Simulation summary

PBEsol ΔSCF on r²SCAN+rVV10 geometries run on Ir(111)-(2×2)-O (θ = 1/4, fcc sites), Cl atom (bonded to Ti; one of 2 alike) of intact adsorbed TiCl4, coverage 0.98 per nm² (remark: not checked against measurements) finished: core-level Cl 2p3/2 binding-energy shift (relative to Cl bonded to Ti in gaseous TiCl4, after adding the adsorbate-free surface's work function) = -2.63 eV
r²SCAN+rVV10 run on antipolar orthorhombic (Pbca) HfO2, clamped to the polar phase's (001) plane at -2% biaxial strain, in its own lowest orientation (remark: not checked against measurements) finished: shortest edge of the pseudocubic cell = 4.918 Å, middle edge of the pseudocubic cell = 5.126 Å, longest edge of the pseudocubic cell = 5.224 Å
LDA run on Ca-substituted polar orthorhombic HfO₂ with Ca on 3.12% of cation sites and 1.56% of the O sites vacant to compensate it, clamped to the polar phase's (111) plane at -1% biaxial strain, in its own lowest orientation, one quasi-random Hf31CaO63 cell (remark: not checked against measurements) finished: computed band gap (counting any defect levels) = 3.61 eV
RPBE//r²SCAN+rVV10 run on α-cristobalite SiO₂(101) terminated by 4.9 non-geminal single silanol groups per nm², reaction O-H* + SiMe3Cl → O-SiMe2Cl* + CH4 (first ligand exchange), 1.63 nm² cell (remark: not checked against measurements) finished: adsorption energy before reaction (negative if bound) = 0.14 eV, reaction energy (from the separated reactants to the separated products, at the best site found) = -1.10 eV
r2SCAN run on amorphous In2O3, O vacancy (charge +2) (remark: not checked against measurements; a learned potential made the glass; without the cell's charged background, about 0.2 eV higher per unit of positive charge; with the core hole its sign may differ; some sites aren't minima in HSE06; some sites include a lasting rearrangement of the glass) finished: initial-state O 1s binding-energy shift (averaged over the O within 4 Å of the defect, relative to the same atoms without it, mean over 16 sites) = 0.16 eV, initial-state O 1s binding-energy shift (averaged over the O within 4 Å of the defect, relative to the same atoms without it, lowest of 16 sites) = -0.02 eV, initial-state O 1s binding-energy shift (averaged over the O within 4 Å of the defect, relative to the same atoms without it, highest of 16 sites) = 0.37 eV
optB88-vdW//rev-vdW-DF2 run on F-transfer step from adsorbed CF₃C(O)CC(CF)O to the Cu(111) surface, CF₃C(O)CC(CF)O* → CF₂C(O)CC(CF)O* + F* (remark: not checked against measurements) finished: reaction energy (each species adsorbed separately) = 0.51 eV
optB88-vdW//rev-vdW-DF2 run on H-transfer step from adsorbed CHNH to the Ni(111) surface, CHNH* → CNH* + H* (remark: not checked against measurements) finished: reaction energy (each species adsorbed separately) = -0.17 eV
HSE06 on r²SCAN geometries run on amorphous Ga₂O₃ (a-Ga₂O₃), Ga atom (bonded to 5 O at 1.87 to 2.16 Å), defect-free, quenched sample 1 (remark: such values missed their lab check; a learned potential made the glass; the sign means little, as η is near 1) finished: quadrupole coupling C_Q of ⁷¹Ga = 18.1 MHz
r2SCAN run on a Si dangling bond (backed by three N) near the interface of SiO2 on Si3N4 (model 2), 2.3 Å into the amorphous Si3N4 from interface 1, Fermi level at the VBM of amorphous Si3N4, against H2 molecules (remark: one site in one model; not checked against measurements) finished: formation energy from the H-passivated site (charge +1) = 1.05 eV, formation energy from the H-passivated site (charge 0) = 1.72 eV, formation energy from the H-passivated site (charge -1) = 3.84 eV
ωB97M-V//r²SCAN+rVV10 run on fluorinated wurtzite ZnO(10-10), with 11.9 F per nm², reaction Zn* + 2 F* + 2 NMe3(g) → Zn vacancy + ZnF2(NMe3)2(g) at a top Zn atom (originally bonded to 4 F and 1 O), 1.34 nm² cell (remark: not checked against measurements; the surface is metastable, as it has a lower form) finished: overall reaction energy per atom removed = 0.55 eV
HSE06 on r²SCAN+rVV10 geometries run on antipolar orthorhombic (Pbca) Hf0.5Zr0.5O2 with Y on 6.25% of the cation sites and compensating vacancies on 1.56% of the O sites, clamped to the polar phase's (111) plane at +3% biaxial strain, in its own lowest orientation, one quasi-random Hf15Zr15Y2O63 cell (remark: not checked against measurements) finished: computed band gap (counting any defect levels) = 5.39 eV
PBEsol + a wind-force scattering model run on Nb in Im3̄m, migration of a substitutional Cr impurity atom into a neighboring V_Nb, 2.86 Å jump with fractional vector 0.5, 0.5, 0.5 (remark: the same calculation in r2SCAN missed its lab check; its sign is often wrong in transition metals) finished: electron-wind coefficient K, the wind's effective charge times the resistivity (negative if pushed along the electron flow) (current along the jump) = 67 μΩ cm
HISS run on 4H-SiC, Be_C, on the quasi-cubic site of C, net spin 2 μB at charge 0 and 1 μB at charge -1 (remark: the same atoms are lower as another defect; the spin is unsure; such values missed their lab check) finished: vertical emission energy if radiative (electron capture at charge 0) = 1.23 eV, vertical photoionization energy (electron release from charge -1) = 2.18 eV, vertical emission energy if radiative (hole capture at charge -1) = 1.50 eV, vertical photoionization energy (hole release from charge 0) = 2.45 eV
r2SCAN run on TaSi₂ in P6₂22, Ti_Ta finished: relaxation volume (243-site supercell) = -1.2 Å³, distance from the defect atom to the nearest Si atom = 2.57 Å, Bader charge of the Ti defect atom = 1.27 e
scalar-relativistic LDA run on isolated O⁰–P⁰ atom pair, lowest electronic state found, head-on collision, by centre-of-mass energy (remark: not checked against measurements) finished: distance of closest approach (at 1000 eV) = 0.3235 Å, distance of closest approach (at 3000 eV) = 0.1936 Å
rev-vdW-DF2 run on Cu_2 cluster on OH/H-terminated Si(100)-(2×1) (one OH and one H per dimer, all OH on the same side of the dimer row), lowest form found, unreacted with the surface (remark: the same calculation in r2SCAN+rVV10 missed its lab check; an atom lies within the surface; includes the cost of raising sunken adatoms to the surface) finished: binding energy per atom against isolated adatoms (positive if bound) = 0.39 eV, energy to detach one atom as an isolated adatom = 0.78 eV